Task: estimate the DFT (r2SCAN) result for TiPd₈Zn₂ (space group #12).
Answer: Im ε_inter at ħω = 3 eV 14 and Im ε_inter at ħω = 5 eV 5.6

Q: What does DFT (r2SCAN) give for Y₅As₄S (space group #87)?
A: The Im ε_inter at ħω = 3 eV is 8.7 and the Im ε_inter at ħω = 5 eV is 8.8.

Q: What does DFT (r2SCAN) give for Zr₄CoBi (space group #11)?
A: The Im ε_inter at ħω = 0.5 eV is 50, the Im ε_inter at ħω = 0.75 eV is 35, the Im ε_inter at ħω = 1 eV is 33, the Im ε_inter at ħω = 1.25 eV is 28, the Im ε_inter at ħω = 1.5 eV is 27 and the Im ε_inter at ħω = 2 eV is 22.

Q: What does DFT (r2SCAN) give for Nb5Cu4Ge4 (space group I4/m)?
A: The Im ε_inter at ħω = 0.5 eV is 52, the Im ε_inter at ħω = 0.75 eV is 44, the Im ε_inter at ħω = 1 eV is 35, the Im ε_inter at ħω = 1.25 eV is 37, the Im ε_inter at ħω = 1.5 eV is 27 and the Im ε_inter at ħω = 2 eV is 20.

Task: estimate the r2SCAN+U result for strontium cobaltite (space group #166).
Answer: Im ε_inter at ħω = 3 eV 3.0 and Im ε_inter at ħω = 5 eV 1.8

Task: estimate the DFT (r2SCAN) result for Zr₅ZnGe₃ (space group #193).
Answer: Im ε_inter at ħω = 0.5 eV 58, Im ε_inter at ħω = 0.75 eV 25, Im ε_inter at ħω = 1 eV 19, Im ε_inter at ħω = 1.25 eV 21, Im ε_inter at ħω = 1.5 eV 20 and Im ε_inter at ħω = 2 eV 17

Q: What does DFT (r2SCAN) give for Zr₂AgC (space group #166)?
A: The Im ε_inter at ħω = 0.5 eV is 47, the Im ε_inter at ħω = 0.75 eV is 37, the Im ε_inter at ħω = 1 eV is 34, the Im ε_inter at ħω = 1.25 eV is 37, the Im ε_inter at ħω = 1.5 eV is 19 and the Im ε_inter at ħω = 2 eV is 8.6.

Q: What does DFT (r2SCAN) give for ScCrRu₄Ga₂ (space group #123)?
A: The Im ε_inter at ħω = 3 eV is 22 and the Im ε_inter at ħω = 5 eV is 10.